Computed values

Task: estimate the DFT-r2SCAN result for Sr6AgZn5 (No. 65).
Answer: Sr 4d projected DOS at the Fermi level (states/eV per Sr atom) 0.80, Ag 4d projected DOS at the Fermi level (states/eV per Ag atom) 0.030 and Zn 3d projected DOS at the Fermi level (states/eV per Zn atom) 0.005

Task: estimate the r2SCAN+rVV10 shifted to the HSE06 gap result for RbKNpBr6 (No. 163).
Answer: n(0) 1.71, high-frequency dielectric constant ε∞ 2.93, index of refraction at 589 nm 1.75, static electronic birefringence 0.006, birefringence at 589 nm 0.005 and V-number 22

Q: What does DFT-r2SCAN give for RbV3O8 (No. 11)?
A: The shortest V–O distance is 1.59 Å and the shortest Rb–O distance is 2.87 Å.

Task: estimate the DFT-r2SCAN result for LaPdSn2 (No. 11).
Answer: shear elastic modulus 28.8 GPa, modulus of elasticity in tension 77.1 GPa, negative ratio of transverse to axial strain 0.34, mass density 7.90 g/cc, bulk modulus B 77.6 GPa and AU 0.74

Q: What does r2SCAN+rVV10 give for Cs2Pd2Au (No. 166)?
A: The interband imaginary permittivity ε″ at 3 eV is 3.2 and the interband imaginary permittivity ε″ at 5 eV is 2.7.

Task: estimate the r2SCAN+U shifted to the HSE06 gap result for Na2RaFeV2O8 (No. 12).
Answer: theoretical energy difference ΔE (absorption onset minus band gap) 0.41 eV, direct-transition absorption onset at α = 10 × 10⁴ cm⁻¹ 2.73 eV, α_dir(589 nm) 0.00 per μm and η_max of an ideal 0.5 μm thick solar cell (direct transitions only) 8.5 %

Task: estimate the r2SCAN+rVV10 result for C16H22N8NiO10 (No. 2).
Answer: occupation n_2p per N atom 2.8, nitrogen 2p band centre (filled states only, valence band top at zero) -4.70 eV, occupation n_1s per H atom 0.5 and hydrogen 1s band centre (filled states only, valence band top at zero) -6.74 eV

Task: estimate the r2SCAN+rVV10 result for Rb3CeAc2S6 (No. 12).
Answer: net spin moment 0.08 μ_B/atom

Q: What does DFT-r2SCAN give for MnCo3 (No. 59)?
A: The R at λ = 450 nm is 59 %, the R at λ = 550 nm is 61 %, the R at λ = 633 nm is 61 % and the R at λ = 650 nm is 62 %.

Task: estimate the r2SCAN+rVV10 result for Cs2Cd2SnTe4 (No. 12).
Answer: occupation n_5p per Cs atom 6.0, cesium 5p band centre (filled states only, valence band top at zero) -9.07 eV, occupation n_4d per Cd atom 10, cadmium 4d band centre (filled states only, valence band top at zero) -8.91 eV, occupation n_5s per Sn atom 2.0 and tin 5s band centre (filled states only, valence band top at zero) -5.60 eV

Q: What does DFT-r2SCAN give for LaFe2C2 (No. 70)?
A: The theoretical bandgap energy is 0.00 eV.

Q: What does DFT-r2SCAN give for Sc2AuSn (No. 139)?
A: The R at λ = 450 nm is 45 %, the R at λ = 550 nm is 38 %, the R at λ = 633 nm is 36 % and the R at λ = 650 nm is 37 %.

Q: What does DFT-r2SCAN give for CaMg2 (I4/mmm)?
A: The R at λ = 450 nm is 77 %, the R at λ = 550 nm is 79 %, the R at λ = 633 nm is 79 % and the R at λ = 650 nm is 78 %.

Task: estimate the DFT-r2SCAN result for Pt4AgZn8 (Pmm2).
Answer: ρλ figure of merit along the worst transport axis 23.6 ×10⁻¹⁶ Ω m²

Task: estimate the DFT-r2SCAN result for Ni6Zn2N (No. 123).
Answer: stiffness matrix element C11 325 GPa, stiffness matrix element C12 136 GPa, stiffness matrix element C13 159 GPa, stiffness matrix element C33 242 GPa, stiffness matrix element C44 92.9 GPa and stiffness matrix element C66 67.9 GPa

Task: estimate the DFT-r2SCAN result for Na2(SH)(SeH) (No. 26).
Answer: average Bader volume per Na atom 11.1 Å3, average Bader volume per H atom 9.8 Å3, average Bader volume per Se atom 49.3 Å3 and average Bader volume per S atom 43.9 Å3